Simulation summary

crystal & space group & system & method & remark & smallest-magnitude principal value of the ¹⁷O hyperfine tensor [MHz] & principal component of A(¹⁷O) with the second-largest magnitude [MHz] & ¹⁷O A-tensor eigenvalue of largest magnitude [MHz] & core contribution to the ¹⁷O Fermi contact term [MHz] \\
\hline
bixbyite yttrium oxide & - & Ge atom occupying an Y lattice site complexed with a Si atom occupying an Y lattice site, charge +1, spin 1/2, on the Y site with 6 O at a mean 2.28 Å and the Y site with 6 O at a mean 2.28 Å, about C1 symmetry, nucleus: O with 3 Y at 2.17 to 2.24 Å, 2.59 Å from the atom with the most spin, the lower in isotropic coupling's size of 2 such & HSE & this charge is never the stable one & -30.0 & -30.1 & -58.9 & 7.54 \\
zirconium silicate & I4_1/amd, #141 & N atom occupying an O lattice site complexed with the O vacancy, charge +2, spin 1/2, about Cs symmetry, nucleus: O with 1 Si at 1.63 Å and 2 Zr at 2.15 to 2.21 Å, 2.97 Å from the atom with the most spin, mean of 2 alike & HSE & - & -0.22 & -0.31 & -3.79 & 0.70 \\
monoclinic hafnium oxide & P2_1/c, #14 & F atom occupying an O lattice site complexed with a Sc atom occupying a Hf lattice site, charge +1, spin 1/2, on the O site with 3 Hf at a mean 2.08 Å, about C1 symmetry, nucleus: O with 3 Hf at 2.04 to 2.15 Å, 2.71 Å from the atom with the most spin & HSE & - & 0.70 & 0.88 & -26.5 & 7.62 \\
magnesium oxide & - & Na atom occupying a Mg lattice site, charge 0, spin 1/2, about Cs symmetry, nucleus: O with 5 Mg at 2.02 to 2.12 Å and 1 Na at 2.21 Å, 3.09 Å from the atom with the most spin, mean of 2 alike & HSE & HSE06, which gave the structure, may spread the hole too far; its structure isn't quite that of the measured centre & 4.24 & 4.26 & -15.4 & 5.41 \\
4H-silicon carbide & P6_3mc, #186 & O atom occupying a C lattice site complexed with a Ti atom occupying a Si lattice site, 4H polytype, charge +1, spin 1/2, on the hexagonal site of C and the quasi-cubic site of Si, about Cs symmetry, nucleus: O with 3 Si at 1.90 to 1.92 Å and 1 Ti at 2.13 Å, part of the defect, 2.13 Å from the atom with the most spin & HSE & - & 0.79 & 1.23 & -7.02 & 0.81 \\
HfZrO4 & Pc & Al on Zr's site next to La on Hf's site, polar orthorhombic phase, Hf and Zr in alternate (001) planes, charge -1, spin 1/2, about C1 symmetry, nucleus: O with 2 Hf at 2.04 to 2.14 Å and 1 Zr at 2.16 Å, 4.6 Å from the atom with the most spin & HSE & this charge is never the stable one & -0.06 & 0.11 & -14.1 & 3.84 \\
hafnon (hafnium silicate) & - & La atom occupying a Hf lattice site complexed with an Y atom occupying a Hf lattice site, charge 0, spin 1, about C1 symmetry, nucleus: O with 1 Si at 1.60 Å, 1 Y at 2.29 Å and 1 La at 2.38 Å, 5.39 Å from the atom with the most spin & HSE & the defect's images may have set the spin's place & 20.4 & 21.0 & -70.2 & 25.7 \\
alpha-quartz SiO2 & P3221 & Ge on Si's site next to interstitial Li, charge 0, spin 1/2, about C1 symmetry, nucleus: O with 1 Si at 1.61 Å, 1 Li at 1.83 Å and 1 Ge at 2.01 Å, 2.01 Å from the atom with the most spin & HSE & this charge is never the stable one & -124 & -124 & -219 & 24.3 \\
antiferrodistortive strontium titanate & - & Zn atom occupying a Ti lattice site, charge -1, spin 1/2, about C1 symmetry, nucleus: O with 1 Ti at 1.83 Å, 1 Zn at 2.06 Å and 3 Sr at 2.60 to 2.81 Å, 3.04 Å from the atom with the most spin & HSE & this charge is never the stable one; some of the distortion may be the host's own & -2.19 & -2.21 & -12.0 & 2.68 \\
rutile titanium dioxide & - & Pd atom occupying a Ti lattice site, charge +1, spin 1/2, about C1 symmetry, nucleus: O with 3 Ti at 1.92 to 2.03 Å, 2.74 Å from the atom with the most spin, mean of 2 alike & HSE & a lower, rearranged state exists & -0.66 & -0.93 & -15.8 & 4.09 \\
monoclinic ZrO2 & P21/c & Ga on Zr's site next to La on Zr's site, charge -1, spin 1/2, about C1 symmetry, nucleus: O with 1 Ga at 1.93 Å, 1 O at 2.12 Å, 1 Zr at 2.13 Å and 1 La at 2.48 Å, 2.12 Å from the atom with the most spin & HSE & this charge is never the stable one & 7.49 & 8.26 & -220 & 65.7 \\
beta-gallium oxide & - & Hf atom occupying a Ga lattice site complexed with a Mg atom occupying a Ga lattice site, charge +1, spin 1/2, on the Ga site with 6 O at a mean 2.00 Å and the Ga site with 6 O at a mean 2.00 Å, about C1 symmetry, nucleus: O with 2 Ga at 1.81 to 1.82 Å and 1 Mg at 1.98 Å, 2.89 Å from the atom with the most spin & HSE & - & 0.11 & 0.28 & -14.4 & 3.82 \\
θ-alumina & - & Al vacancy complexed with H in an interstitial position, charge 0, spin 1, on the Al site with 4 O at a mean 1.77 Å, about C1 symmetry, nucleus: O with 2 Al at 1.90 Å, with the most spin & HSE & - & 43.1 & 43.8 & -157 & 56.0 \\
zinc oxide & - & Ni atom occupying a Zn lattice site, charge 0, spin 1, about Cs symmetry, nucleus: O with 4 Zn at 1.97 to 1.98 Å, 3.18 Å from the atom with the most spin & HSE & rough, as it's sensitive to the k-mesh & 0.24 & 0.25 & -1.00 & 0.07 \\
rutile germanium dioxide & P4_2/mnm, #136 & Ru atom occupying a Ge lattice site, charge +1, spin 3/2, about D2h symmetry, nucleus: O with 3 Ge at 1.87 to 1.92 Å, 4.41 Å from the atom with the most spin, mean of 8 alike & HSE & - & 0.02 & -0.04 & -0.85 & 0.14 \\
rutile tin dioxide & - & W atom occupying a Sn lattice site, charge +1, spin 1/2, about D2h symmetry, nucleus: O with 3 Sn at 2.05 to 2.06 Å, 4.98 Å from the atom with the most spin, mean of 4 alike & HSE & sensitive to the k-mesh; rough, as it's sensitive to the k-mesh & -0.22 & -0.27 & -1.89 & 0.36 \\